low-density a-InGaZnO₄ model with ρ = 5.53 g·cm⁻³, Ga atom (bonded to 4 O at 1.77 to 1.93 Å), quenched sample no. 4, free of defects / r2SCAN with semicore states (remark: such values missed their lab check; a learned potential made the glass) / quadrupole interaction constant C_Q of the ⁷¹Ga nucleus -28.1 MHz
amorphous-phase Ga₂O₃, Ga atom (bonded to 5 O at 1.91 to 1.99 Å), quenched sample no. 2, free of defects / r2SCAN with semicore states (remark: such values missed their lab check; a learned potential made the glass) / quadrupole interaction constant C_Q of the ⁷¹Ga nucleus 17.6 MHz